DFT results

Q: What does DFT-r2SCAN give for PtIr2Cu3 (P-6m2) (under biaxial strain of +2.25% in the (0001) plane, other dimensions fixed)?
A: The average nearest-neighbour interatomic distance is 2.662 angstrom, the minimum first-shell distance around Pt is 2.699 angstrom and the largest Pt–ligand distance in the first coordination shell is 2.734 angstrom.

Q: What does r2SCAN+D3(BJ) give for Ag2RhO2F (P-3m1)?
A: The calculated E_gap is 0.36 eV.

Q: What does DFT-r2SCAN give for Hg2Zn3Se4Te (R3m) (at 8 GPa)?
A: The atomic volume is 23.7 A^3/atom.

Q: What does DFT-PBEsol give for YScSe2 (P4/mmm)?
A: The atomic volume is 21.5 A^3/atom.

Q: What does DFT-HSE06 give for FrAlO2 (Fd-3m)?
A: The bulk modulus B is 100 GPa.

Q: What does DFT-r2SCAN give for CsAgAu2Se2 (C2/m)?
A: The hole conductivity effective mass (directional harmonic mean) is 0.493 m_0.

Task: estimate the Hartree-Fock result for Sr2Ti2SnO8 (C2/m).
Answer: largest normal-mode wavenumber at the simulation cell's Brillouin-zone center 745.6 cm-1

Q: What does DFT-r2SCAN give for CoAg2SnTe4 (I-42m) (remark: not the ground state)?
A: The atomic volume is 31.5 A^3/atom.

Task: estimate the DFT-HSE06 result for Pb3GeS3Se (Pmmm) (lattice parameters set to SnPb3S3Se values).
Answer: calculated direct band gap 0.556 eV

Task: estimate the DFT-r2SCAN result for Ag2AlGaS3Te (P1).
Answer: low-frequency dielectric constant 9.2

Q: What does DFT-HSE06 give for BAl6P6As (R3m)?
A: The atomic volume is 19.6 A^3/atom.

Q: What does DFT-PBEsol give for Mn2FePt9 (P-3m1)?
A: The softest optical mode frequency at q = 0 (negative if unstable) is 76.24 cm-1.